Calculated properties

r²SCAN run on wurtzite-stannite CdCu₂GeS₄ in Pmn2₁ finished: electrons per atom (filled shells, Cu 3d) = 9.8, band centre from the valence band top (filled shells, Cu 3d) = -1.82 eV, electrons per atom (filled shells, Cd 4d) = 10, band centre from the valence band top (filled shells, Cd 4d) = -9.01 eV, electrons per atom (filled shells, Ge 4s) = 1.2, band centre from the valence band top (filled shells, Ge 4s) = -10.97 eV
r²SCAN run on Na₄NpSc₃Se₈ in R3̄m finished: electrons per atom (filled shells, Sc 3d) = 1.6, electrons per atom (filled shells, Np 6d) = 2.1, electrons per atom (filled shells, Np 5f) = 4.2, band centre from the valence band top (filled shells, Np 5f) = -0.42 eV, electrons per atom (filled shells, Se 4p) = 4.9, band centre from the valence band top (filled shells, Se 4p) = -2.99 eV
r2SCAN+U run on double perovskite Dy₂MnNiO₆ finished: electrons per atom (filled shells, Dy 5d) = 1.2, band centre from the valence band top (filled shells, Dy 5d) = -3.29 eV, electrons per atom (filled shells, Ni 3d) = 8.2, band centre from the valence band top (filled shells, Ni 3d) = -2.79 eV, electrons per atom (filled shells, Mn 3d) = 4.8, band centre from the valence band top (filled shells, Mn 3d) = -4.01 eV
r2SCAN+rVV10 run on Ac₃Cs₄LaTe₈ in R3̄m finished: electrons per atom (filled shells, Cs 5p) = 6.0, band centre from the valence band top (filled shells, Cs 5p) = -8.08 eV, electrons per atom (filled shells, La 5d) = 1.7, electrons per atom (filled shells, La 4f) = 0.2, band centre from the valence band top (filled shells, La 4f) = -0.55 eV, electrons per atom (filled shells, Ac 6d) = 1.8